Formula	Case	Functional	Remark	Result
TiN (100), bare	reaction HfCp2Cl2 → Hf(C5H5)Cl2* + C5H5* (HfCp2Cl2 = dichlorobis(cyclopentadienyl)hafnium), 10 Pa gas pressure, 1.16 nm² cell	transition-state theory on rev-vdW-DF2//r2SCAN+rVV10	this method missed its lab check on sticking probabilities; the path was followed in a higher electronic state	log10 of the net rate per site in s⁻¹, ignoring competing reactions (150 °C) -2.2; log10 of the net rate per site in s⁻¹, ignoring competing reactions (250 °C) -2.0; log10 of the net rate per site in s⁻¹, ignoring competing reactions (350 °C) -1.8; log10 of the net rate per site in s⁻¹, ignoring competing reactions (450 °C) -1.6
a-SiO₂ (4.1 OH/nm²)	reaction O-H* + RuO4 → O-RuO3(OH)* at a full inhibitor layer of benzotriazole (bound by benzotriazole + OH* → C6H4N3* + H2O; 2.1 per nm²), less one molecule per cell,, 10 Pa gas pressure, 1.45 nm² cell	transition-state theory on optB88-vdW//r2SCAN+rVV10	not checked against measurements; one patch of a glass that a learned potential made; the product can fall back, so it assumes a further step that takes 1 s; the reference layer relaxed to a lower form; the slab has a lower form; with estimated vibrations	log10 of the net rate per site in s⁻¹, ignoring competing reactions (150 °C) -19.3; log10 of the net rate per site in s⁻¹, ignoring competing reactions (250 °C) -17.9; log10 of the net rate per site in s⁻¹, ignoring competing reactions (350 °C) -17.0
bare W(110)	reaction [C5H7N2]* + Mo(CO)6 → [C5H7N2]Mo(CO)5* + CO at a full inhibitor layer of 1,3-dimethylimidazol-2-ylidene (bound by IMe → C5H7N2* + ½ H2; 3.4 per nm²), 1.48 nm² cell, gas at 10 Pa	transition-state theory on optB88-vdW//r2SCAN+rVV10	not checked against measurements; from a constrained structure, not a true saddle; the final products' energy is unknown; with estimated vibrations	log10 of the net rate per site in s⁻¹, ignoring competing reactions (150 °C) -38.3; log10 of the net rate per site in s⁻¹, ignoring competing reactions (250 °C) -31.5; log10 of the net rate per site in s⁻¹, ignoring competing reactions (350 °C) -26.8
clean (111) surface of copper	reaction Ru(tmm)(CO)3 → Ru(tmm)(CO)2* + CO* (Ru(tmm)(CO)3 = tricarbonyl(trimethylenemethane)ruthenium) at a full inhibitor layer of ethanethiol (bound by EtSH → C2H5S* + ½ H2; 6.1 per nm²), less one molecule per cell,, 10 Pa gas pressure, 1.48 nm² cell	transition-state theory on optB88-vdW//r2SCAN+rVV10	not checked against measurements; a surface atom is drawn up, over an unknown barrier; from a constrained structure, not a true saddle; the product can fall back, so it assumes a further step that takes 1 s; with estimated vibrations	log10 of the net rate per site in s⁻¹, ignoring competing reactions (150 °C) -21.5; log10 of the net rate per site in s⁻¹, ignoring competing reactions (250 °C) -19.9; log10 of the net rate per site in s⁻¹, ignoring competing reactions (350 °C) -18.8
bare Ru(0001)	reaction [C4H9S]* + AlMe2(OiPr) → Me* + [C4H9S]AlMe(OiPr)* (AlMe2(OiPr) = isopropoxodimethylaluminium) at a full inhibitor layer of butanethiol (bound by BuSH → C4H9S* + ½ H2; 5.7 per nm²), less one molecule per cell,, 1.57 nm² cell, gas at 10 Pa	transition-state theory on optB88-vdW//r2SCAN+rVV10	not checked against measurements; from a constrained structure, not a true saddle; the product can fall back, so it assumes a further step that takes 1 s; the separated products may be too high; the top may be a constrained point on the way into the layer; with estimated vibrations	log10 of the net rate per site in s⁻¹, ignoring competing reactions (150 °C) -2.6; log10 of the net rate per site in s⁻¹, ignoring competing reactions (250 °C) -5.1; log10 of the net rate per site in s⁻¹, ignoring competing reactions (350 °C) -6.8
a-HfO₂ (6.7 OH/nm²)	reaction O-H* + HfCl4 → O-HfCl3* + HCl at a full inhibitor layer of benzenethiol (bound by PhSH + OH* → C6H5S* + H2O; 4.2 per nm²), less one molecule per cell,, 10 Pa gas pressure, 1.19 nm² cell	transition-state theory on r2SCAN+rVV10	not checked against measurements; a higher saddle may lie on the way; no saddle was found; one patch of a glass that a learned potential made; the products lie above the transition state; with estimated vibrations	log10 of the net rate per site in s⁻¹, ignoring competing reactions (150 °C) -4.6; log10 of the net rate per site in s⁻¹, ignoring competing reactions (250 °C) -3.0; log10 of the net rate per site in s⁻¹, ignoring competing reactions (350 °C) -2.2
a-Al₂O₃ (7.2 OH/nm²)	reaction O-[C3H9Si]* + MoCp2H2 → O-MoH(C5H5)2* + [C3H9Si]H (MoCp2H2 = bis(cyclopentadienyl)dihydridomolybdenum) at a full inhibitor layer of (dimethylamino)trimethylsilane (bound by SiMe3(NMe2) + H* → SiC3H9* + C2H7N; 2.7 per nm²), less one molecule per cell,, 10 Pa gas pressure, 1.11 nm² cell	transition-state theory on ωB97M-V//r2SCAN+rVV10	not checked against measurements; from a constrained structure, not a true saddle; one patch of a glass that a learned potential made; the slab has a lower form; with estimated vibrations	log10 of the net rate per site in s⁻¹, ignoring competing reactions (150 °C) -32.3; log10 of the net rate per site in s⁻¹, ignoring competing reactions (250 °C) -26.3; log10 of the net rate per site in s⁻¹, ignoring competing reactions (350 °C) -22.2
clean (110) surface of molybdenum	reaction Mo(CO)6 → Mo(CO)5* + CO* at a full inhibitor layer of methanesulfonic acid (bound by MeSO3H → CH3SO3* + ½ H2; 5.9 per nm²), less one molecule per cell,, 10 Pa gas pressure, 1.54 nm² cell	transition-state theory on r2SCAN+rVV10	not checked against measurements; a by-product's leaving isn't counted; an unconfirmed saddle; the product can fall back, so it assumes a further step that takes 1 s; the reference layer relaxed to a lower form; with estimated vibrations	log10 of the net rate per site in s⁻¹, ignoring competing reactions (150 °C) -16.8; log10 of the net rate per site in s⁻¹, ignoring competing reactions (250 °C) -16.5; log10 of the net rate per site in s⁻¹, ignoring competing reactions (350 °C) -16.3
Cu₂O(100) with 5.6 bridging OH per 100 Å² (model for the native oxide on copper)	reaction Ru(tmm)(CO)3 → Ru(tmm)(CO)2* + CO (Ru(tmm)(CO)3 = tricarbonyl(trimethylenemethane)ruthenium) at a full inhibitor layer of (dimethylamino)trimethylsilane (bound by SiMe3(NMe2) + H* → SiC3H9* + C2H7N; 2.8 per nm²), less one molecule per cell,, 10 Pa gas pressure, 1.43 nm² cell	transition-state theory on optB88-vdW//r2SCAN+rVV10	not checked against measurements; with estimated vibrations	log10 of the net rate per site in s⁻¹, ignoring competing reactions (150 °C) -15.5; log10 of the net rate per site in s⁻¹, ignoring competing reactions (250 °C) -12.9; log10 of the net rate per site in s⁻¹, ignoring competing reactions (350 °C) -11.1
a-Si₃N₄ slab terminated by NH₂ (4.3 nm⁻²) and NH (4.3 nm⁻²)	reaction C2H7ClNSi* + H* → C2H8ClNSi at a full inhibitor layer of dichlorodimethylsilane (bound by SiMe2Cl2 + H* → SiC2H6Cl* + HCl; 2.6 per nm²), 1.16 nm² supercell	transition-state theory on optB88-vdW//r2SCAN+rVV10	r2SCAN+rVV10 missed its lab check on layers' densities and losses; its edge-sharing tetrahedra may be unusually reactive; one patch of a glass that a learned potential made; the adsorbed product is no minimum; the loss may only thin the layer; the products lie above the transition state; the slab has a lower form	log10 of the net rate per site in s⁻¹, ignoring competing reactions (150 °C) -20.8; log10 of the net rate per site in s⁻¹, ignoring competing reactions (250 °C) -13.1; log10 of the net rate per site in s⁻¹, ignoring competing reactions (350 °C) -8.0; log10 of the net rate per site in s⁻¹, ignoring competing reactions (450 °C) -4.3
hydroxylated m-ZrO₂(1̄11) with 4.5 bridging OH/nm²	reaction O-H* + Hf(NMe2)4 → O-Hf(NMe2)3* + HNMe2 (Hf(NMe2)4 = tetrakis(dimethylamido)hafnium) at a full inhibitor layer of acetic acid (bound by AcOH + OH* → C2H3O2* + H2O; 4.5 per nm²), less one molecule per cell,, 10 Pa gas pressure, 1.33 nm² cell	transition-state theory on HSE06-D3(BJ)//r2SCAN+rVV10	not checked against measurements; from a constrained structure, not a true saddle; with estimated vibrations	log10 of the net rate per site in s⁻¹, ignoring competing reactions (150 °C) 3.8; log10 of the net rate per site in s⁻¹, ignoring competing reactions (250 °C) 1.8; log10 of the net rate per site in s⁻¹, ignoring competing reactions (350 °C) 0.2